First-principles data

Crystal	Theory	Remark	Clamped-ion relative permittivity	Static relative permittivity
amorphous Hf59Al18Zr18Ti5 oxide	r2SCAN+rVV10	a learned potential made the glass	4.30	19.8
a-S0.5As0.4Se0.1	r2SCAN+rVV10	a learned potential made the glass	6.65	9.58